First-principles data

We ran HISS on Pb substituting for Co in D019 MoCo3 (P63/mmc) (1 in 18) and found that its DOS near EF (about ±0.4 eV) is 0.393 states/eV per atom, its spin polarization around the Fermi energy is 10.09 %, its net spin magnetization integrated over the cell is 32.79 μ_B and its largest local spin magnetic moment μ_spin is 2.195 μ_B.
We ran HSE on TaNb₂W₂Mo intermetallic (Amm2) and found that its calculated band gap is 0.00 eV.